Computed values

Within PET-OMAD-S (machine-learned potential), tetragonal ordered Mg₀.₂₅Cd₀.₂₅Hg₀.₅S (space group I-42m) is found to have a shear modulus (Hill average) of 16.51 GPa, a Young's modulus (Hill average) of 45.27 GPa, an elastic constant C11 of 71.30 GPa, an elastic constant C12 of 52.67 GPa, an elastic constant C13 of 52.13 GPa and an elastic constant C33 of 68.06 GPa.
Within r²SCAN, rhombohedral BaHfF₆ (barium hafnium fluoride) (space group R-3m) is found to have a static dielectric constant of 11.3.
rhombohedral ZnTiF₆ (zinc titanium fluoride) (space group R-3) was studied in PBEsol, where its lowest optical phonon at the zone centre (negative if imaginary) equals 63.26 cm⁻¹.
Within r²SCAN, cubic Ba₂GaNbO₆ (barium gallium niobium oxide) (space group Fm-3m) (ε_biax = -3% in the (111) plane) is found to have a lattice constant a of 7.954 Å, a density of 7.051 g/cm³, a mean distance to the nearest neighbour of 2.141 Å, a shortest distance from Nb to its first shell of neighbours of 1.983 Å, a longest distance from Nb to its first shell of neighbours of 1.983 Å and a strain normal to the (111) plane of 1.813 %.
Within LDA, rhombohedral InAlO₃ (indium aluminum oxide) (space group R3m) (6 GPa) is found to have a theoretical band gap of 2.59 eV.
Within PET-OMAD-S (machine-learned potential), TaWN (space group P4/nmm) is found to have a lowest optical phonon at the zone centre (negative if imaginary) of 107.5 cm⁻¹.
Within PET-MAD-S 1.6+D3(BJ) (machine-learned potential), Cd5Hg3S8 (space group P3m1) (-2% biaxial strain in the (0001) plane) is found to have a volume of 24.8 Å³/atom.
monoclinic AgGeSeS₂ (space group C2/m) (biaxially strained by +3% in the (001) plane, cell otherwise fixed) was studied in r²SCAN+D3(BJ), where its density of states within about 0.2 eV of the Fermi level equals 0.639 states/eV per atom, its energy relative to the unstrained cell equals 9.457 meV/atom and its mean in-plane stress, positive in tension equals 2.020 GPa.
Within MACE-MPA-0 (machine-learned potential), cubic PtAg₃ intermetallic (space group Pm-3m) (uniaxially strained by -1% along [001]) is found to have a lowest optical phonon at the zone centre (negative if imaginary) of 97.08 cm⁻¹.
Within WC, trigonal Al₄InBP₆ (space group P3m1) (fixed InAl₄BAs₆ cell) is found to have a theoretical smallest direct gap of 0.255 eV.
monoclinic Sc₅AlN₆ (scandium aluminum nitride) (space group P2/m) was studied in PET-OMAD-S (machine-learned potential) (remark: without LO-TO splitting), where its highest zone-center phonon frequency equals 693 cm-1.
tetragonal Al₂GaP₂Sb (space group I-4m2) (uniaxially strained by -3.6% along [001]) was studied in r²SCAN, where its lattice constant a equals 4.075 Å, its lattice constant c equals 16.52 Å, its density equals 3.721 g/cm³, its mean distance to the nearest neighbour equals 2.428 Å, its shortest distance from Sb to its first shell of neighbours equals 2.592 Å and its longest distance from Sb to its first shell of neighbours equals 2.592 Å.